{"formula": "Pd6Ca5Ge6", "sg": "Im-3m", "case": "r2SCAN lattice parameters and atomic positions", "xc": "r²SCAN + Boltzmann transport with a constant relaxation time", "remark": "this method missed its lab check on Hall coefficients for a constant mean free path; the mean Hall coefficient's sign depends on the scattering that is assumed", "ordinary Hall coefficient for ω_cτ ≪ 1 at 295 K (R_H < 0 for electrons) [×10⁻¹⁰ m³/C]": -0.144}
{"formula": "RhNiP", "sg": "P4/nmm", "case": "r2SCAN lattice parameters and atomic positions", "xc": "HSE06 + Boltzmann transport with a constant relaxation time", "remark": "the same calculation in r2SCAN missed its lab check on Hall coefficients for a constant mean free path; a component's sign depends on the scattering that is assumed", "ordinary low-field Hall coefficient R_H for B ∥ a at 295 K (negative for electrons) [×10⁻¹⁰ m³/C]": -0.441, "ordinary Hall resistivity per unit field ρ_H/B at 295 K for weak B along c (negative for electron-like conduction) [×10⁻¹⁰ m³/C]": 6.45, "direction-averaged ordinary low-field Hall coefficient R_H at 295 K (negative for electrons) [×10⁻¹⁰ m³/C]": 1.86}
{"formula": "anti-CdI2-type Ti2O", "sg": "P-3m1", "xc": "r²SCAN + Boltzmann transport with electron-phonon scattering", "remark": "this method missed its lab check on Hall coefficients for a constant mean free path", "ordinary low-field Hall coefficient R_H for B ∥ a at 295 K (negative for electrons) [×10⁻¹⁰ m³/C]": -3.31, "ordinary Hall resistivity per unit field ρ_H/B at 295 K for weak B along c (negative for electron-like conduction) [×10⁻¹⁰ m³/C]": -0.360, "direction-averaged ordinary low-field Hall coefficient R_H at 295 K (negative for electrons) [×10⁻¹⁰ m³/C]": -2.33, "phonon-limited μ_H at 295 K (from directional averages) [cm² V⁻¹ s⁻¹]": 12}
{"formula": "RuTaB", "sg": "Pmma", "case": "r2SCAN-relaxed structure, b < c < a", "xc": "r²SCAN + Boltzmann transport with a constant mean free path", "remark": "this method missed its lab check; a component's sign depends on the scattering that is assumed; so anisotropic that a polycrystal's value can lie far from the mean", "ordinary low-field Hall coefficient R_H for B ∥ a at 295 K (negative for electrons) [×10⁻¹⁰ m³/C]": -1.14, "initial slope dρ_H/dB of the ordinary Hall resistivity for B ∥ b at 295 K (negative if electron-like) [×10⁻¹⁰ m³/C]": -7.12, "ordinary Hall resistivity per unit field ρ_H/B at 295 K for weak B along c (negative for electron-like conduction) [×10⁻¹⁰ m³/C]": -2.47, "direction-averaged ordinary low-field Hall coefficient R_H at 295 K (negative for electrons) [×10⁻¹⁰ m³/C]": -3.58}
{"formula": "C15 YAl2", "case": "r2SCAN lattice parameters and atomic positions", "xc": "PBEsol + Boltzmann transport with a constant relaxation time", "remark": "the same calculation in r2SCAN missed its lab check on Hall coefficients for a constant mean free path", "ordinary Hall coefficient for ω_cτ ≪ 1 at 295 K (R_H < 0 for electrons) [×10⁻¹⁰ m³/C]": 3.30}
{"formula": "SnCuZr", "sg": "Pnma", "case": "r2SCAN cell and atomic positions, with c > a > b", "xc": "r²SCAN+SOC + Boltzmann transport with a constant mean free path", "remark": "the same calculation in r2SCAN missed its lab check; so anisotropic that a polycrystal's value can lie far from the mean", "ordinary low-field Hall coefficient R_H for B ∥ a at 295 K (negative for electrons) [×10⁻¹⁰ m³/C]": 15.2, "initial slope dρ_H/dB of the ordinary Hall resistivity for B ∥ b at 295 K (negative if electron-like) [×10⁻¹⁰ m³/C]": 4.27, "ordinary Hall resistivity per unit field ρ_H/B at 295 K for weak B along c (negative for electron-like conduction) [×10⁻¹⁰ m³/C]": -2.81, "direction-averaged ordinary low-field Hall coefficient R_H at 295 K (negative for electrons) [×10⁻¹⁰ m³/C]": 5.55}
{"formula": "La2Ir3Ge5", "sg": "Ibam", "case": "r2SCAN structure, axes c < a < b", "xc": "HSE06 + Boltzmann transport with a constant mean free path", "remark": "the same calculation in r2SCAN missed its lab check", "ordinary low-field Hall coefficient R_H for B ∥ a at 295 K (negative for electrons) [×10⁻¹⁰ m³/C]": 3.34, "initial slope dρ_H/dB of the ordinary Hall resistivity for B ∥ b at 295 K (negative if electron-like) [×10⁻¹⁰ m³/C]": -8.42, "ordinary Hall resistivity per unit field ρ_H/B at 295 K for weak B along c (negative for electron-like conduction) [×10⁻¹⁰ m³/C]": 10.8, "direction-averaged ordinary low-field Hall coefficient R_H at 295 K (negative for electrons) [×10⁻¹⁰ m³/C]": 1.92}
{"formula": "Cu4LaP3", "sg": "P4/nmm", "case": "r2SCAN lattice parameters and atomic positions", "xc": "LAK + Boltzmann transport with a constant mean free path", "remark": "the same calculation in r2SCAN missed its lab check; a component's sign depends on the scattering that is assumed", "ordinary low-field Hall coefficient R_H for B ∥ a at 295 K (negative for electrons) [×10⁻¹⁰ m³/C]": 16.0, "ordinary Hall resistivity per unit field ρ_H/B at 295 K for weak B along c (negative for electron-like conduction) [×10⁻¹⁰ m³/C]": 2.56, "direction-averaged ordinary low-field Hall coefficient R_H at 295 K (negative for electrons) [×10⁻¹⁰ m³/C]": 11.5}
{"formula": "NiSrSi3", "sg": "I4mm", "case": "r2SCAN lattice parameters and atomic positions", "xc": "LAK + Boltzmann transport with a constant relaxation time", "remark": "the same calculation in r2SCAN missed its lab check on Hall coefficients for a constant mean free path", "ordinary low-field Hall coefficient R_H for B ∥ a at 295 K (negative for electrons) [×10⁻¹⁰ m³/C]": 2.12, "ordinary Hall resistivity per unit field ρ_H/B at 295 K for weak B along c (negative for electron-like conduction) [×10⁻¹⁰ m³/C]": 2.35, "direction-averaged ordinary low-field Hall coefficient R_H at 295 K (negative for electrons) [×10⁻¹⁰ m³/C]": 2.19}
{"formula": "Sn2PdCa", "sg": "Cmcm", "case": "geometry optimized at the r²SCAN level, axis convention a < c < b", "xc": "r²SCAN + Boltzmann transport with a constant mean free path", "remark": "this method missed its lab check; a component's sign depends on the scattering that is assumed; the bands' parts of the mean Hall coefficient nearly cancel, so unequal scattering could change even its sign", "ordinary low-field Hall coefficient R_H for B ∥ a at 295 K (negative for electrons) [×10⁻¹⁰ m³/C]": -2.04, "initial slope dρ_H/dB of the ordinary Hall resistivity for B ∥ b at 295 K (negative if electron-like) [×10⁻¹⁰ m³/C]": 3.95, "ordinary Hall resistivity per unit field ρ_H/B at 295 K for weak B along c (negative for electron-like conduction) [×10⁻¹⁰ m³/C]": 2.89, "direction-averaged ordinary low-field Hall coefficient R_H at 295 K (negative for electrons) [×10⁻¹⁰ m³/C]": 1.60}
{"formula": "shandite Tl2Rh3S2", "case": "r2SCAN lattice parameters and atomic positions", "xc": "r²SCAN+SOC + Boltzmann transport with a constant relaxation time", "remark": "the same calculation in r2SCAN missed its lab check on Hall coefficients for a constant mean free path", "ordinary low-field Hall coefficient R_H for B ∥ a at 295 K (negative for electrons) [×10⁻¹⁰ m³/C]": 4.42, "ordinary Hall resistivity per unit field ρ_H/B at 295 K for weak B along c (negative for electron-like conduction) [×10⁻¹⁰ m³/C]": 10.5, "direction-averaged ordinary low-field Hall coefficient R_H at 295 K (negative for electrons) [×10⁻¹⁰ m³/C]": 6.45}
{"formula": "antiperovskite Sc3InC", "sg": "Pm-3m", "case": "r2SCAN structure", "xc": "LAK + Boltzmann transport with a constant mean free path", "remark": "the same calculation in r2SCAN missed its lab check; its Fermi surface is small, so slight doping could change this greatly", "ordinary Hall coefficient for ω_cτ ≪ 1 at 295 K (R_H < 0 for electrons) [×10⁻¹⁰ m³/C]": -124}
{"formula": "CsCl-type HgLi", "sg": "Pm-3m", "case": "r2SCAN lattice parameters and atomic positions", "xc": "LAK + Boltzmann transport with a constant mean free path", "remark": "the same calculation in r2SCAN missed its lab check", "ordinary Hall coefficient for ω_cτ ≪ 1 at 295 K (R_H < 0 for electrons) [×10⁻¹⁰ m³/C]": -0.695}
{"formula": "TiPdGe", "sg": "P-62m", "case": "r2SCAN structure", "xc": "HSE06 + Boltzmann transport with a constant relaxation time", "remark": "the same calculation in r2SCAN missed its lab check on Hall coefficients for a constant mean free path; the mean Hall coefficient's sign depends on the scattering that is assumed", "ordinary low-field Hall coefficient R_H for B ∥ a at 295 K (negative for electrons) [×10⁻¹⁰ m³/C]": 26.4, "ordinary Hall resistivity per unit field ρ_H/B at 295 K for weak B along c (negative for electron-like conduction) [×10⁻¹⁰ m³/C]": 20.3, "direction-averaged ordinary low-field Hall coefficient R_H at 295 K (negative for electrons) [×10⁻¹⁰ m³/C]": 24.4}
{"formula": "ReTi", "sg": "Pm-3m", "xc": "PBEsol + Boltzmann transport with electron-phonon scattering", "remark": "the same calculation in r2SCAN missed its lab check on Hall coefficients for a constant mean free path", "ordinary Hall coefficient for ω_cτ ≪ 1 at 295 K (R_H < 0 for electrons) [×10⁻¹⁰ m³/C]": 1.53, "phonon-limited Hall mobility μ_H at 295 K [cm² V⁻¹ s⁻¹]": 29}
{"formula": "CuPt7", "sg": "Fm-3m", "case": "r2SCAN lattice parameters and atomic positions", "xc": "PBEsol + Boltzmann transport with a constant mean free path", "remark": "the same calculation in r2SCAN missed its lab check; the mean Hall coefficient's sign depends on the scattering that is assumed", "ordinary Hall coefficient for ω_cτ ≪ 1 at 295 K (R_H < 0 for electrons) [×10⁻¹⁰ m³/C]": 0.165}
{"formula": "CoW3B3", "sg": "Cmcm", "case": "r2SCAN-relaxed structure, a < b < c", "xc": "r²SCAN + Boltzmann transport with a constant relaxation time", "remark": "this method missed its lab check on Hall coefficients for a constant mean free path; the mean Hall coefficient's sign depends on the scattering that is assumed", "ordinary low-field Hall coefficient R_H for B ∥ a at 295 K (negative for electrons) [×10⁻¹⁰ m³/C]": 5.68, "initial slope dρ_H/dB of the ordinary Hall resistivity for B ∥ b at 295 K (negative if electron-like) [×10⁻¹⁰ m³/C]": 0.943, "ordinary Hall resistivity per unit field ρ_H/B at 295 K for weak B along c (negative for electron-like conduction) [×10⁻¹⁰ m³/C]": -7.84, "direction-averaged ordinary low-field Hall coefficient R_H at 295 K (negative for electrons) [×10⁻¹⁰ m³/C]": -0.404}
{"formula": "Chevrel phase InMo6Se8", "sg": "R-3", "case": "r2SCAN structure", "xc": "PBEsol + Boltzmann transport with a constant mean free path", "remark": "the same calculation in r2SCAN missed its lab check; a component's sign depends on the scattering that is assumed", "ordinary low-field Hall coefficient R_H for B ∥ a at 295 K (negative for electrons) [×10⁻¹⁰ m³/C]": -1.16, "ordinary Hall resistivity per unit field ρ_H/B at 295 K for weak B along c (negative for electron-like conduction) [×10⁻¹⁰ m³/C]": -7.21, "direction-averaged ordinary low-field Hall coefficient R_H at 295 K (negative for electrons) [×10⁻¹⁰ m³/C]": -3.18}
{"formula": "Cu9S5", "sg": "R-3m", "case": "r2SCAN lattice parameters and atomic positions", "xc": "r²SCAN + Boltzmann transport with a constant relaxation time", "remark": "this method missed its lab check on Hall coefficients for a constant mean free path; so anisotropic that a polycrystal's value can lie far from the mean", "ordinary low-field Hall coefficient R_H for B ∥ a at 295 K (negative for electrons) [×10⁻¹⁰ m³/C]": 8.42, "ordinary Hall resistivity per unit field ρ_H/B at 295 K for weak B along c (negative for electron-like conduction) [×10⁻¹⁰ m³/C]": 11.3, "direction-averaged ordinary low-field Hall coefficient R_H at 295 K (negative for electrons) [×10⁻¹⁰ m³/C]": 9.39}
{"formula": "Hf5Ge3", "sg": "P63/mcm", "case": "r2SCAN structure", "xc": "LAK + Boltzmann transport with a constant relaxation time", "remark": "the same calculation in r2SCAN missed its lab check on Hall coefficients for a constant mean free path", "ordinary low-field Hall coefficient R_H for B ∥ a at 295 K (negative for electrons) [×10⁻¹⁰ m³/C]": -2.38, "ordinary Hall resistivity per unit field ρ_H/B at 295 K for weak B along c (negative for electron-like conduction) [×10⁻¹⁰ m³/C]": 8.25, "direction-averaged ordinary low-field Hall coefficient R_H at 295 K (negative for electrons) [×10⁻¹⁰ m³/C]": 1.16}
{"formula": "Bi5Cu4S10", "sg": "C2/m", "case": "r2SCAN structure, axes b < c < a", "xc": "PBEsol + Boltzmann transport with a constant mean free path", "remark": "the same calculation in r2SCAN missed its lab check; a component's sign depends on the scattering that is assumed; so anisotropic that a polycrystal's value can lie far from the mean", "direction-averaged ordinary low-field Hall coefficient R_H at 295 K (negative for electrons) [×10⁻¹⁰ m³/C]": 16.4}
{"formula": "SnGaSr", "sg": "P6_3/mmc", "case": "r2SCAN lattice parameters and atomic positions", "xc": "r²SCAN+SOC + Boltzmann transport with a constant mean free path", "remark": "the same calculation in r2SCAN missed its lab check; so anisotropic that a polycrystal's value can lie far from the mean", "ordinary low-field Hall coefficient R_H for B ∥ a at 295 K (negative for electrons) [×10⁻¹⁰ m³/C]": -26.6, "ordinary Hall resistivity per unit field ρ_H/B at 295 K for weak B along c (negative for electron-like conduction) [×10⁻¹⁰ m³/C]": -3.20, "direction-averaged ordinary low-field Hall coefficient R_H at 295 K (negative for electrons) [×10⁻¹⁰ m³/C]": -18.8}
{"formula": "InCa2", "sg": "Pnma", "case": "r2SCAN cell and atomic positions, with c > a > b", "xc": "PBEsol + Boltzmann transport with a constant relaxation time", "remark": "the same calculation in r2SCAN missed its lab check on Hall coefficients for a constant mean free path", "ordinary low-field Hall coefficient R_H for B ∥ a at 295 K (negative for electrons) [×10⁻¹⁰ m³/C]": -12.2, "initial slope dρ_H/dB of the ordinary Hall resistivity for B ∥ b at 295 K (negative if electron-like) [×10⁻¹⁰ m³/C]": -10.9, "ordinary Hall resistivity per unit field ρ_H/B at 295 K for weak B along c (negative for electron-like conduction) [×10⁻¹⁰ m³/C]": -13.9, "direction-averaged ordinary low-field Hall coefficient R_H at 295 K (negative for electrons) [×10⁻¹⁰ m³/C]": -12.4}
{"formula": "LaRh3", "sg": "P63/mmc", "case": "r2SCAN structure", "xc": "r²SCAN + Boltzmann transport with a constant mean free path", "remark": "this method missed its lab check; the bands' parts of the mean Hall coefficient nearly cancel, so unequal scattering could change even its sign", "ordinary low-field Hall coefficient R_H for B ∥ a at 295 K (negative for electrons) [×10⁻¹⁰ m³/C]": -2.42, "ordinary Hall resistivity per unit field ρ_H/B at 295 K for weak B along c (negative for electron-like conduction) [×10⁻¹⁰ m³/C]": 2.73, "direction-averaged ordinary low-field Hall coefficient R_H at 295 K (negative for electrons) [×10⁻¹⁰ m³/C]": -0.705}